| Compound | Space group | Case | Theory | Remark | Result | experiment |
|---|---|---|---|---|---|---|
| Ir3Sn7 | Im-3m, cubic | - | r²SCAN | - | shear modulus 73 GPa; Young's modulus 185 GPa | - |
| Ti6CSe2 | C2/m, monoclinic | - | r²SCAN | - | formation energy -0.9 eV per atom | - |
| Li3MoO4 | Pmmn, orthorhombic | - | r²SCAN | - | formation energy -2.2 eV per atom | - |
| cadmium tin phosphide chalcopyrite | - | - | DD-RSH-CAM with spin-orbit coupling | - | calculated band gap 1.2 eV | band gap = 1.17 eV (chalcopyrite) |
| ZnGaPS | R3m | - | r2SCAN+rVV10 | - | formation energy -0.7 eV per atom | - |
| ordered Cd0.2Zn0.8Se0.8S0.2 | R3m, rhombohedral | - | HSE06 | - | net magnetic moment 0.0 μB per atom | - |
| Y4P3S | R-3m, rhombohedral | - | r2SCAN+rVV10 | - | volume 22 Å³ per atom | - |
| CaInBr3 | Cmcm | - | AMSET without the carriers' screening of phonons (r2SCAN's bands fitted to HSE06's, with spin-orbit coupling) | - | share of polar phonons in the pure crystal's scattering of electrons at 900 K 95 %; ratio of the best axis's peak power factor with electrons at 900 K by AMSET to the worst axis's at that doping 8.1; peak power factor with electrons at 900 K by AMSET along the best axis 6.7 μW/(cm K²); conductivity with 10¹⁹ electrons per cm³ at 900 K by AMSET 1 S/cm; mobility with 10¹⁹ electrons per cm³ at 900 K by AMSET 1 cm²/(V s) | - |
| ordered ZnTe0.5S0.5 | R3m, rhombohedral | - | Boltzmann equation in r2SCAN+rVV10 | - | share of the lattice thermal conductivity that is tunnelling between modes at 300 K by the Boltzmann equation in r2SCAN 0.82 %; ratio of the best direction's lattice thermal conductivity to the worst's at 300 K by the Boltzmann equation in r2SCAN 1.14; lattice thermal conductivity in its worst direction at 300 K by the Boltzmann equation in r2SCAN 9.54 W/(m K); mean width of the phonons, as a share of their frequency, at 300 K by the Boltzmann equation in r2SCAN 2.19 %; mean lattice thermal conductivity at 300 K by the Boltzmann equation in r2SCAN 10.41 W/(m K); mean lattice thermal conductivity in r2SCAN with dispersion forces at 300 K in grains of 20 nm 2.51 W/(m K) | - |
| CaCu2V2O8 | P21/c, monoclinic | - | r2SCAN+U | - | volume 13 Å³ per atom | - |
| Y3ThAs4 | Cmmm | - | the Boltzmann equation for a metal (r2SCAN, scaled by Ziman's formula, with PBEsol's spin-orbit correction) | - | phonon-limited resistivity at 77 K by Ziman's formula in r2SCAN, with any correction for spin-orbit coupling 2.56 μΩ cm | - |
| Ag2CrF8 | P-1 | - | HSE06 | - | calculated band gap 1.9 eV | - |
| AgGdTe2 | P-421m, tetragonal | temperature: 300, mass of: Ag, mass: 197.0 | Boltzmann equation in PET-OMat, on a structure that the potential relaxed and DFT didn't, with Ag's mass set to 197 | - | share of the lattice thermal conductivity that is tunnelling between modes at 300 K by the Boltzmann equation in a learned potential, with one element's mass changed 19.29 %; share of the heat-carrying phonons' scattering that is by four-phonon collisions at 300 K by the Boltzmann equation in a learned potential, with one element's mass changed 12.0 %; free path beyond which half of the heat is carried at 300 K by the Boltzmann equation in a learned potential, with one element's mass changed 15.6 nm; lattice thermal conductivity along a at 300 K by the Boltzmann equation in a learned potential, with one element's mass changed 0.68 W/(m K); lattice thermal conductivity along b at 300 K by the Boltzmann equation in a learned potential, with one element's mass changed 0.68 W/(m K); lattice thermal conductivity along c at 300 K by the Boltzmann equation in a learned potential, with one element's mass changed 0.65 W/(m K) | - |
| K4MgCl6 | Im-3m | - | r2SCAN+rVV10 | - | volume 31 Å³ per atom | - |
| Sm2PdAs2 | P63/mmc, hexagonal | - | r²SCAN | - | volume 23 Å³ per atom | - |
| RaZnOSe | Cmcm, orthorhombic | - | HSE06 | - | volume 22 Å³ per atom | - |
| (0001) Y6TeO12 surface | R-3, rhombohedral | - | r2SCAN+rVV10 | - | ionization potential 6.3 eV | - |
| Ti2AlSi3 | Amm2, orthorhombic | - | PBEsol | - | volume 14 Å³ per atom | - |
| D03 Ta3W | Fm-3m, cubic | - | r2SCAN, for the best-conducting or the mean polarisation | above a zero of ε1 at 1.97 eV that is too damped to count | energy of the lowest plasmon for the best-conducting or the mean polarisation 23.31 eV | - |
| Be5Te3Se2 | C2 | temperature: 600, bands: hse06, carriers: holes, doping: 19 | strained cells' stresses (r2SCAN+rVV10) | - | longitudinal modulus, as AMSET was given it 132 GPa | - |
| Li2NiO3 | C2/m, monoclinic | - | HSE06 | - | complexity factor of the holes in HSE06 3.7; hole mass in HSE06, in the lightest direction 2.64 mₑ; hole mass in HSE06, in the heaviest direction 5.73 mₑ; least vertical distance from the holes' band to the next, near its edge, in HSE06 0.02 eV; assured complexity factor of the holes in HSE06 2.4; assured density-of-states mass of the holes in HSE06 4.02 mₑ | - |
| antiperovskite Ti3InC | Pm-3m, cubic | - | r²SCAN | - | density 5.92 g/cm³; energy above competing phases -10 meV/atom; cohesive energy 5.45 eV/atom; states at Fermi level 0.63 per eV per atom | - |
| Ti2Si3 | Fmmm, orthorhombic | - | r²SCAN | - | formation energy -0.5 eV per atom | - |
| chalcopyrite zinc silicon phosphide | - | - | strained cells' stresses (r2SCAN) | - | longitudinal modulus, as AMSET was given it 173 GPa | - |